First-principles data

formula	symmetry	case	method	volume [Å³ per atom]
Cu2 Ru3	R-3m	-	r²SCAN	13.0
Pd1 Ta1 Te4	Cm	(100)-plane biaxial strain: -0.5%	rev-vdW-DF2	26.0